Calculations on an O atom (bonded to 3 In and 1 Ga; 3.34 Å from the defect) at an O vacancy holding two H (charge +2; as one H on metal and a hydroxyl; the missing O was bonded to 2 Ga and 1 Zn; nearest metals Ga at 1.8 Å, Ga at 1.9 Å, Zn at 2.6 Å, Ga at 2.9 Å and Ga at 3.7 Å) in amorphous In-Ga-Zn oxide (In:Ga:Zn = 1:4:1) with HSE06 on r2SCAN geometries (remark: such values missed their lab check; a learned potential made the glass) yield a quadrupole coupling C_Q of ¹⁷O of -2.52 MHz.